Computed values

Compound & System & Theory & Remark & Transition-state destabilization relative to the clean surface, both energies referenced to the gas (positive = less stable) [eV] \\
\hline
the reaction Ti(N(CH3)2)2Cl2* → Ti(N(CH3)2)2Cl* + Cl* on Al-terminated Al3Ti(110) precovered with 8.6 Cl per nm² & 1.4 nm² cell & r²SCAN+rVV10//rev-vdW-DF2 & the same calculation in rev-vdW-DF2 missed its lab check on clean surfaces' barriers; the surface itself rearranges; the layer rearranges into a higher form than its reference, and a lower one may exist; may include a further rebuilding of the surface; the layer is metastable; only an estimate, as no saddle converged; it binds differently on the clean surface & 2.71 \\
the reaction (CH3)2NNH2* → CH3N(CH2)NH2* + H* on Rh(111) precovered with 1.9 (EtCp) per nm² & 1.57 nm² cell & r²SCAN+rVV10//rev-vdW-DF2 & the same calculation in rev-vdW-DF2 missed its lab check on clean surfaces' barriers; the slab's lower magnetic state isn't used; the clean surface's cell may differ in width & 0.68 \\
CH3CH2I* → CH3CHI* + H* on Ir(111) with 2.5 Me-amd per nm² & 1.61 nm² cell, Me-amd: N,N'-dimethylacetamidinate & optB88-vdW//rev-vdW-DF2 & the same calculation in rev-vdW-DF2 missed its lab check on clean surfaces' barriers; the clean surface's cell may differ in width & 0.61 \\
Langmuir–Hinshelwood step MoO2F2* + Si* → MoO2F* + SiF* on the (110) surface of Mo precovered with 10.7 Si per nm² & surface cell area 1.12 nm² & RPBE//rev-vdW-DF2 & the surface itself rearranges & 1.86 \\